A neutral Se vacancy (V_Se) in Cs₂Li₂HfSe₄ (C222) (Se-rich) was studied in r2SCAN+rVV10, where its defect formation enthalpy ΔHf equals 4.80 eV.
Within r2SCAN+rVV10, SrPtSi2 (Cmcm) is found to have an average volume per atom of 19.8 Å³/atom.
Ba3V2S8 (R-3m) was studied in DFT-HSE06, where its computed minimum direct band gap equals 2.38 eV.
AlTi₂V₂N₃ (P6₃/mmc) was studied in a calculation of the electrons' pair interaction (RPA screening on LDA's bands), where its screened Coulomb interaction parameter μ equals 0.36.
Within r2SCAN+rVV10, SnBi (I-4m2) is found to have a ΔEf of 0.09 eV atom⁻¹.
SrY₂O (R-3m) was studied in DFT-r2SCAN, where its magnetic moment equals 0.00 μ_B/atom.
Within RPBE, the (110) surface of FeAl (P4/mmm) (remark: on (110), next to Fe) is found to have an Ea(CH₄(g) dissociative adsorption, RPBE) of 1.557 eV and a RPBE transition-state energy for CH₄ dissociation of 1.56 eV.
Within DFT-r2SCAN, the (20-1) face of Sr₃CuZn₃ (C2/m) is found to have an adsorption energy of the undissociated CH₄ molecule with the r²SCAN meta-GGA of -0.10 eV.
Zr₄Ti₃ (P6₃/m) was studied in DFT-r2SCAN, where its magnetic moment equals 0.00 μ_B/atom.
Within DFT-r2SCAN, the (120) face of K₃W₂N₅ (I4₁) is found to have a surface formation energy of 1.03 J m⁻².
Ba2LuSbO6 (Fm-3m) was studied in DFT-r2SCAN, where its modulus of rigidity equals 94 GPa and its Young's modulus (Y) equals 234 GPa.
Within optB86b-vdW, ScInS₃ (P3m1) is found to have a ΔEf of -1.28 eV atom⁻¹.
GdAG garnet (ion: H, by: interstitial, directions: 1) was studied in a search for hops corrected in HSE06 (with a learned potential, which alone relaxed some or all structures), where its lowest barrier to long-range interstitial H migration with the HSE06 hybrid functional equals 0.511 eV.
CaHgO2 (R-3m) was studied in r2SCAN+rVV10, where its density equals 6.68 g/cc, its formation energy with respect to competing phases equals -90 meV atom⁻¹ and its atomization energy per atom equals 4.12 eV atom⁻¹.
Bi7Al16AsSe32 (I4) was studied in HSEsol, where its ΔEf equals -0.83 eV atom⁻¹.
Within r2SCAN+D4, Tb₂GeCl₂ (P-3m1) is found to have a K0 of 29 GPa.
The (011) face of CoNi (Pmma) was studied in DFT-r2SCAN, where its WF equals 4.77 eV.
Within DFT-r2SCAN, the (100) face of lithium lead iodide (P2₁/m) is found to have a surface formation energy of 0.10 J m⁻².
Within DFT-r2SCAN, the (0001) face of Li₈In₃ (R-3m) is found to have an adsorption energy of the undissociated H₂ molecule with the r²SCAN meta-GGA of -0.05 eV.
Within the study of adsorption in HSE06 (starting from r2SCAN's structures), the (001) face of Hf₄BN₂ (C2/m) is found to have a DFT-HSE06 adsorption energy of atomic hydrogen of -1.483 eV.
The (332) face of Ta₄AlGe (I422) was studied in DFT-r2SCAN, where its surface formation energy equals 2.45 J m⁻².
Within DFT-r2SCAN, the (110) face of MnCoAl₂ (P4/mmm) (slab: large) is found to have a r²SCAN adsorption energy of Cl of -1.25 eV.
A dilute B solute in titanium silicon carbide (P6₃/mmc) was studied in DFT-r2SCAN, where its ΔH_sol(B on C site) equals 0.16 eV, its E_sol(B_C) at the solubility limit equals 1.35 eV and its B_C defect relaxation volume ΔV_rel equals 2.6 Å^3.
Within r2SCAN+rVV10, Lu₆Al₂C (Fm-3m) is found to have a K0 of 72 GPa.
Within DFT-r2SCAN, the (210) face of Co₁₄Cu (P4₂/mnm) is found to have a surface formation energy of 2.39 J m⁻².
Within DFT-r2SCAN, Zr₅VSb₂ (I4/mcm) is found to have an average volume per atom of 21.8 Å³/atom.
SrP3 (C2/m) was studied in DFT-HSE06, where its average volume per atom equals 22.2 Å³/atom.
NiAs-type vanadium phosphide (P6₃/mmc) was studied in DFT-PBEsol, where its density equals 5.28 g/cc, its formation energy with respect to competing phases equals -42 meV atom⁻¹ and its density of states at the Fermi energy equals 0.62 per eV per atom. In experiments on VP (P63/mmc), the density is 4.993 g/cm³ (X-ray).
Within DFT-PBEsol, ZrNbSb (I4/mmm) (face: (0 0 1)) is found to have a surface energy γ of the (001) face with its energetically favored termination of 1.11 J m⁻².
Within DFT-HSE06, YSc₂N₃ (P-3m1) is found to have a computed energy gap of 0.90 eV.
Within r2SCAN+rVV10, the (100) surface of KTaOCl4 (C2) is found to have an electron affinity (semilocal DFT) of 4.93 eV and a depth of the valence band maximum below the vacuum level in semilocal DFT of 8.30 eV.
Within DFT-PBEsol, In₂Ga₄O₉ (P-3c1) is found to have a density of 6.77 g/cc and a formation energy with respect to competing phases of 42 meV atom⁻¹.